| compound | space group | case | theory | remark | result |
|---|---|---|---|---|---|
| LaTiZr6 intermetallic | P-6m2 | - | DFT (LDA) | doubtful: it includes the strain energy of another functional's geometry | enthalpy of formation 0.18 eV atom⁻¹ |
| Pb2GeO4 | I4/mmm | at p = 16 GPa | DFT-r2SCAN | - | m_e* 0.27 m0 |
| Nb7Si | I4/mmm | - | MS2 | - | spectral reflectance at 589 nm 61.59 %; real part of the complex refractive index at 589 nm 2.748; 589 nm extinction coefficient 3.817; real part of the complex refractive index at 193 nm 1.044; 193 nm extinction coefficient 2.823 |
| Pt4Cd3Al intermetallic | I4/mmm | - | DFT-PBEsol | - | min. optical phonon freq. at Γ (imag. as negative) 67.38 cm-1 |
| K2BiRuO6 (potassium bismuth ruthenium oxide) | Fm-3m | cell parameters taken from K2NbRuO6 | DFT-HSE06 | - | density of states within about 0.2 eV of the Fermi energy 0.062 states/eV per atom; spin polarization P close to the Fermi level 99.95 %; max. atomic spin moment m_s 2.063 μ_B |
| rock-salt KF | - | - | AM05 | doubtful | m_h* (harmonic average over directions) 2.829 m0 |
| AgMnTe2 (silver manganese telluride) | R3m | - | SevenNet-l3i5 (machine-learned potential) | not the ground state | polycrystalline shear modulus in the Voigt-Reuss-Hill approximation 12.13 GPa; Young's modulus (Voigt–Reuss–Hill average) 33.59 GPa; second-order elastic constant C11 61.39 GPa; second-order elastic constant C12 33.48 GPa; second-order elastic constant C13 42.67 GPa; second-order elastic constant C33 87.09 GPa |
| Co3Pt2PdNi2 intermetallic | Pmmm | -1.2% axial strain in the [001] direction | DFT-r2SCAN | - | volume per atom 12.6 A^3/atom |
| V3Cr5 intermetallic | Im-3m | - | DFT-HSE06 | - | density of states within about 0.2 eV of the Fermi energy 0.385 states/eV per atom |
| W4C3 (tungsten carbide) | R-3m | - | RPA@r2SCAN | - | enthalpy of formation 0.16 eV atom⁻¹ |
| Ba3NiO4 (barium nickel oxide) | R-3c | +2% axial strain in the [0001] direction | rigid-ion Morse (force field) | - | E_strain 1.841 meV atom⁻¹; uniaxial stress σ (positive in tension) 1.516 GPa |
| Rb3RhH6 | Fm-3m | - | DFT-PBEsol | - | calculated band-gap energy 2.97 eV |
| Ba2BiTaO6 (barium bismuth tantalum oxide) | R-3 | at p = 6 GPa | EV93 | - | median optical transition energy 7.106 eV |
| Ta2CrFe intermetallic | P4/mmm | - | DFT-r2SCAN | - | mass density 13.48 g cm⁻³; average distance from each atom to its closest neighbor 2.658 Å |
| U2N2Te | P-3m1 | - | MACE-MPA-0 (machine-learned potential) | - | min. optical phonon freq. at Γ (imag. as negative) 86.79 cm-1 |
| IrCu4Ag4 intermetallic | I4/mmm | - | PET-OMat-S (machine-learned potential) | - | polycrystalline shear modulus in the Voigt-Reuss-Hill approximation 37.21 GPa; Young's modulus (Voigt–Reuss–Hill average) 101.8 GPa; second-order elastic constant C11 200.3 GPa; second-order elastic constant C12 75.66 GPa; second-order elastic constant C13 108.8 GPa; second-order elastic constant C33 169.4 GPa |